Computed values

Task: estimate the r2SCAN meta-GGA result for a Zn atom (bonded to 4 O; 3.33 Å from the defect) at an O vacancy holding one H (charge -1; as H on metal; the missing O was bonded to 2 Ga and 1 Zn; nearest metals Ga at 1.4 Å, Ga at 1.6 Å, Zn at 1.7 Å, Zn at 3.2 Å and Zn at 3.3 Å) in amorphous gallium-zinc oxide (1:5 Ga:Zn) (remark: not checked against measurements; a learned potential made the glass; it may ionize in a larger cell; metals trap two of the electrons, and in HSE06 such forms are almost never as stable as charge +1; without the cell's charged background, about 0.2 eV higher per unit of positive charge; with the core hole its sign may differ).
Answer: initial-state contribution to the Zn 1s binding energy shift from the average over Zn atoms in the defect-free film -0.41 eV and Zn 1s BE shift (initial state only, same atom, defective minus pristine) -0.02 eV